Calculations on CH<sub>2</sub>N* → HCN* + H* on Co(0001) with r2SCAN+rVV10//rev-vdW-DF2 (remark: not checked against measurements) yield a ΔE<sub>rxn</sub> (species adsorbed separately) of -0.38 eV. With HSE06-D3(BJ)//r2SCAN+rVV10, we obtain for the reaction SiH2CH3* → SiH* + CH4(g) (elimination from an adsorbed fragment; the group's CH3 leaves with one of its own H atoms) at two bonded surface atoms (Si-SiH2CH3 and Si-H) on otherwise hydrogen-terminated Si(110) surface (lateral cell area of 1.25 nm²) (remark: not checked against measurements) a reaction energy to the separated products of 1.91 eV, a ΔE<sub>r</sub> to the adsorbed product state, prior to desorption of 1.74 eV and an energy needed to release the adsorbed product into the gas phase of 0.17 eV.